Within r²SCAN+rVV10, EuPbTe2 (#123) is found to have an atomic volume of 35 A^3/atom.